DFT results

r²SCAN+rVV10 predicts that an unsupported 8-cation-layer (011) slab cleaved from ferroelectric o-ZrO2 (Pca21) (polarization along c, +P face with 1 extra O²⁻ and −P face short of 1 O²⁻, per 38 Å² surface cell) (remark: not checked against measurements; the bare film is only metastable; it may have no barrier to the lower form; only metastable) has an IP − IP_bare (each from the bulk valence band edge and averaged over both faces) of 0.32 eV.
one-shot HSE06 on r²SCAN+rVV10 orbitals and geometries predicts that a free-standing (100)-oriented film of polar orthorhombic HfO2 (Pmn21, 8 cation layers thick) (indexed in a 3.4 × 5.1 × 3.8 Å basis, double-sided H2O adsorption, 3 per side per 39 Å² cell) (remark: not checked against measurements; sensitive to the arrangement of H) has an IP − IP_bare (each from the bulk valence band edge and averaged over both faces) of 0.23 eV.